Simulation summary

With DD-PBE0 on HSE06 geometries, we obtain for the Zn_Si–Fe_i pair in diamond cubic elemental silicon (charge -1, spin 3/2, about C3v symmetry, nucleus: Fe with 1 Zn at 2.46 Å and 9 Si at 2.46 to 2.81 Å, part of the defect and with the most spin) a local spin population from Voronoi analysis of 2.571 electrons.

With ωB97X-D3(BJ), we obtain for gaseous SiMe3(iPr)⁺ (doublet, cation of: isopropyltrimethylsilane) an E_ZPE of 5.533 eV.

Calculations on the cyclo-C(CHCH3)CHCHCHCH adsorption structure on IrAl(110) with Al/Ir surface termination with RPBE//rev-vdW-DF2 (remark: the same calculation in rev-vdW-DF2 missed its lab check) yield an E_ad (negative = bound) of -0.87 eV and a formation energy relative to CH4(g) and H2(g) of 8.16 eV.

With rev-vdW-DF2//r²SCAN+rVV10, we obtain for the removal of one surface atom as SiF4(g) on initially bare CoSi2(111), ending in a Si-Co-Si trilayer, after adsorbing 3.6 F per nm² (1.10 nm² cell) (remark: not checked against measurements; an upper bound) an energy cost of removal at the easiest site found, with any ligands abstracted from the surface of 0.87 eV.

Calculations on substitutional S at the Si site 4.4 Å below the Co/Si-terminated CoSi(100) surface with r²SCAN+rVV10 on rescaled rev-vdW-DF2 geometries (remark: the same calculation in rev-vdW-DF2 missed its lab check on pure metals; the slab may have a lower magnetic state; the clean slab may be magnetic) yield an energy to replace one silicon atom with sulfur, using gaseous H2S minus H2 as the source and solid silicon as the sink of 2.25 eV.

With r2SCAN, we obtain for regular Hf-O bond near the a-HfO2/a-InGaZn4O7 interface (0.9 Å into the amorphous HfO2 from interface 1, total charge 0, reaction: Hf-O + H2 → Hf-H + H-O) (remark: one path at one site in one model; not checked against measurements) an E_TS − E(site⁰) − E(H2, gas) of 1.27 eV and an energy of the final state with respect to the neutral site plus free H2 of 0.46 eV.

With harmonic transition-state theory on RPBE//rev-vdW-DF2, we obtain for the reaction Mo(N(CH3)2)4* → Mo(CH3NCH2)(N(CH3)2)3* + H* on Si-terminated hexagonal MoSi2(10-11) (remark: the barrier may be too low, as DFT didn't follow the whole path) a log10 of the reverse rate constant in s⁻¹ at 300 °C, per site at unit coverages of 6.6 and a log₁₀ of the surface reaction probability per collision from the gas phase at 300 °C of -17.7.

Calculations on the aqueous oxidation of the Ge-Si bond of Ge(SiH3)(OH)2-SiH3 (a cluster model of SiGe) by H2O2 (3 further explicit waters, etchant at 1 mol/L, multistep oxidation) with PBE0-D3(BJ)/SMD//B3LYP-D4 (remark: this method missed its lab check) yield a ΔG of the product complex vs. separated reactants (25 °C) of -425.3 kJ/mol.

Calculations on CaI → Ca + I (gas phase) with B2GP-PLYP-D3(BJ)//ωB97X-D3(BJ) (remark: not checked against measurements) yield a BDE(0 K) of 2.85 eV.

Calculations on the point defect Co_In in ZnInGaO4 (IGZO) (R3m) (ordered model, neutral, 1e20 defects/cm³, averaged over directions) with PBEsol (partly with r²SCAN force constants) + T-matrix and Boltzmann transport (remark: the same calculation in r2SCAN missed its lab check; the real, disordered material conducts heat much less well) yield a lattice thermal conductivity κ_L at 300 K in the mass-only approximation for defect scattering of 22.4 W/m·K and a phonon thermal conductivity at 300 K with defect-induced force-constant changes but no mass difference of 21.9 W/m·K.

Calculations on the band of the bend of GeH bonded to two Ge (mixed with the bend of H bonded to two Ge; the lower in wavenumber of 2 such; one mode per cell) at the reacting site after the step H* + H* → H2(g) (with both atoms from the first of two neighbouring top atoms that aren't dimerised (GeH-H and GeH-H); each site atom also has an outer H) on H/Ge(001)-(2×1) (2.6 nm² cell) with r²SCAN+rVV10 (remark: the product may have lower forms) yield a harm. freq. of 361 cm^-1 and a harmonic freq. (deuterated, H → D) of 257 cm^-1.

With harmonic transition-state theory on optB88-vdW//rev-vdW-DF2, we obtain for AlF2I* → AlFI* + F* on Al/Co-terminated CoAl(110) (remark: the same calculation in rev-vdW-DF2 missed its lab check on barriers; a bond is so stretched that an adsorbate may be little more than its pieces) a log10 of the reverse rate constant in s⁻¹ at 300 °C, per site at unit coverages of 4.9.